Simulation summary

PtCdInZn [P4mm]; MACE-MPA-0 (machine-learned potential); formation energy per atom -0.17 eV/atom
Mn4GaAlB4 [Cmmm]; GGA-PBEsol; formation energy per atom -0.46 eV/atom